DFT results

Compound	Symmetry	System	Method	Theoretical energy gap [eV]
LaO<sub>6</sub>Pb<sub>2</sub>Ta	C2/m, no. 12	ε<sub>biax</sub> = -2.4% in the (001) plane	PBEsol	1.84